Simulation summary

am-InGaZnO4, Zn atom (bonded to 4 O; to 5 O without the defect; 2.41 Å from the defect) at interstitial H (charge -1; as a hydroxyl; nearest metals Zn at 2.4 Å, Zn at 2.4 Å, Zn at 2.4 Å, Zn at 2.9 Å and Zn at 3.0 Å) / r²SCAN (remark: not checked against measurements; a learned potential made the glass; metals trap two of the electrons, and in HSE06 such forms are almost never as stable as charge +1; includes a lasting rearrangement of the glass; without the cell's charged background, about 0.2 eV higher per unit of positive charge; with the core hole its sign may differ) / initial-state zinc 1s core-electron binding energy minus its mean value in the film without defects 0.00 eV / initial-state Zn 1s core-level binding energy shift relative to the same atom in the defect-free structure -0.17 eV
alpha-Al2O3 (R-3c), Pb on Al's site / DD-RSH-CAM (remark: a charge may not be stable; this method missed its lab check on levels) / free-to-bound emission linewidth at 300 K (hole capture in charge state 0) 0.86 eV